OsSbS (P2$_{1}$/c, No. 14) | r²SCAN, on the structure from r²SCAN | electronic permittivity in r2SCAN: 16.19
Hg$_{2}$Si$_{2}$O$_{5}$ (C2, No. 5) | r²SCAN, on the structure from HSE06 | electronic permittivity in r2SCAN: 2.96
Bi$_{2}$(CO$_{3}$)$_{2}$(SO$_{4}$) (P$\bar{4}$2$_{1}$m, No. 113) | r²SCAN, on the structure from r²SCAN | electronic permittivity in r2SCAN: 3.00
Rb2NaScB2O6 (P-3m1) | r²SCAN, on the structure from HSE06 | electronic permittivity in r2SCAN: 3.01
calcium cyanate (CaC$_{2}$O$_{2}$N$_{2}$) (R3c, No. 161) | r²SCAN, on the structure from HSE06 | electronic permittivity in r2SCAN: 3.09
SbAsO$_{3}$ (Pbca, No. 61) | r²SCAN, on the structure from r²SCAN+rVV10 | electronic permittivity in r2SCAN: 4.28
SrZrN$_{2}$ (R$\bar{3}$m, No. 166) | r²SCAN, on the structure from r²SCAN+rVV10 | electronic permittivity in r2SCAN: 9.11
Hg$_{2}$Nb$_{2}$O$_{6}$Se (C2, No. 5) | r²SCAN, on the structure from r²SCAN | electronic permittivity in r2SCAN: 6.39
PdAsP (P$\bar{1}$, No. 2) | r²SCAN, on the structure from r²SCAN+rVV10 | electronic permittivity in r2SCAN: 20.12
SrBi$_{2}$O(BO$_{3}$)$_{2}$ (P6$_{3}$, No. 173) | r²SCAN, on the structure from r²SCAN | electronic permittivity in r2SCAN: 4.28
Mg2GeAs2 (Cm) | r²SCAN, on the structure from HSE06 | electronic permittivity in r2SCAN: 17.12
NaPt$_{2}$Se$_{3}$ (R$\bar{3}$m, No. 166) | r²SCAN, on the structure from r²SCAN+rVV10 | electronic permittivity in r2SCAN: 10.69